Computed values

| compound | symmetry | case | functional | remark | result |
|---|---|---|---|---|---|
| alpha-quartz silica | - | Mg(Si)-H(i) complex, μ_tot(q = 0) = 1 μB, μ_tot(q = -1) = 0 μB | DD-r2SCAN | from an extrapolated curve; such barriers missed their lab check, and real ones can be far lower | classical activation energy for hole capture at charge -1, from the CC diagram 0.97 eV |
| scandium trialuminide | Pm-3m | N bound to the Al vacancy, N with 3 Al and 2 Sc neighbors, including Al vacancy formation, chemical potentials from gaseous N2 for N and the pure element for Al | RPBE on rescaled r2SCAN geometries | not checked against measurements | energy of solution ΔE_sol (ZPE not included) 0.59 eV; heat of solution with the ZPE correction calculated in r2SCAN 0.61 eV |
| 2×1-reconstructed Si(001), otherwise H-terminated | - | reaction SiH3* + H* → SiH2* + H2(g) (elimination from an adsorbed fragment; the group's H leaves with the other site's H, and its Si atom bonds to that site) at neighbouring atoms of two dimers in one row (Ge-SiH3 and Ge-H), lateral cell area of 2.36 nm² | r2SCAN+rVV10 | - | zero-point energy correction to the activation energy -0.14 eV; ΔE_ZPE of the reaction, with the products at infinite separation -0.14 eV |
| bare Mo(110) | - | C atom (bonded to 2 H and 2 C; C-C 1.52 Å) of intact adsorbed BuNH2, coverage 0.89 per nm² | r2SCAN on r2SCAN+rVV10 geometries | - | ground-state q_Bader(C) 0.06 e |